HSE06 on r2SCAN geometries run on amorphous InGaZnO4 (cooled at 3 K/ps), In atom (with a share of the trapped electrons; neighbours O at 2.11, 2.26, 2.28 and 2.52 Å; nearest metal Ga at 2.64 Å; 2.87 Å from the defect) at interstitial H (charge -1; as a hydroxyl; nearest metals Ga at 2.4 Å, Ga at 2.4 Å, In at 2.6 Å, In at 2.7 Å and In at 2.9 Å) (remark: such values missed their lab check, which had only other elements; a learned potential made the glass; metals trap two of the electrons, and in HSE06 such forms are almost never as stable as charge +1) finished: C_Q(¹¹⁵In) = -441 MHz, quadrupole asymmetry parameter η = 0.63